Computed values

When orthorhombic ordered HgSe0.25Te0.75 (Amm2) is calculated with GGA-PBEsol, the calculated E_g is 0.0 eV. When RbKAuAs (Ama2) is calculated with HSEsol+SOC, the calculated E_g is 1.4 eV.